Simulation summary

| compound | theory | Mo-O bond length within the adsorbate [Å] |
|---|---|---|
| MoOCp adsorbed on Mo(111) | rev-vdW-DF2 | 1.97 |